{"compound": "Mo2RhCo", "space_group": "I4/mmm", "method": "HSE06", "calculated E_gap [eV]": 0.00}
{"compound": "RuSiTe4", "space_group": "P21/c", "system": "superlattice with 1/1 periodicity", "method": "PBEsol", "formation energy per atom [eV per atom]": -0.07}
{"compound": "Ge2Hf6N", "space_group": "P-31m", "method": "LDA", "remark": "doubtful: it includes the strain energy of another functional's geometry", "formation energy per atom [eV per atom]": -0.55}
{"compound": "MnNbVZr", "space_group": "Pmma", "system": "superlattice with 2/2 periodicity", "method": "MACE-MPA-0 (machine-learned potential)", "G_VRH [GPa]": 37.85, "modulus of elasticity (Hill average) [GPa]": 105.5, "Hill-averaged Poisson ratio": 0.393, "polycrystalline P-wave velocity [km s⁻¹]": 5.378, "transverse elastic wave velocity in the polycrystal [km s⁻¹]": 2.257, "Debye temperature (elastic) [K]": 300.3}
{"compound": "GaScTi", "space_group": "P4/nmm", "method": "LDA", "net magnetic moment μ [Bohr magnetons per atom]": 0.02}
{"compound": "CaLaCu2Si4", "space_group": "Amm2", "method": "HISS", "cell volume per atom [Å^3/atom]": 18.1}
{"compound": "AlAu2Ga4InLa2", "space_group": "Pmm2", "system": "superlattice with 1/1 periodicity", "method": "PBEsol", "density of states within about 0.4 eV of the Fermi energy [states/eV per atom]": 0.298}
{"compound": "ScCoBC", "space_group": "Pmm2", "system": "2 + 2 superlattice", "method": "rVV10", "density of states within about 0.4 eV of the Fermi energy [states/eV per atom]": 0.582}
{"compound": "Ca2CdS4Zn", "space_group": "Pmm2", "method": "r2SCAN", "hole effective mass (harmonic mean over directions) [m₀]": 1.614}
{"compound": "HfRuSi", "space_group": "P-6m2", "method": "r2SCAN", "density of states within about 0.4 eV of the Fermi energy [states/eV per atom]": 0.618}
{"compound": "Mn2ReTa4W", "space_group": "Pmm2", "method": "PET-OMat-S (machine-learned potential)", "formation energy per atom [eV per atom]": -0.25}
{"compound": "CrFeCoRu", "space_group": "Pmm2", "system": "2 + 2 superlattice", "method": "MACE-MPA-0 (machine-learned potential)", "G_VRH [GPa]": 103.7, "modulus of elasticity (Hill average) [GPa]": 262.8, "Hill-averaged Poisson ratio": 0.267, "polycrystalline P-wave velocity [km s⁻¹]": 5.891, "transverse elastic wave velocity in the polycrystal [km s⁻¹]": 3.322, "Debye temperature (elastic) [K]": 482.9}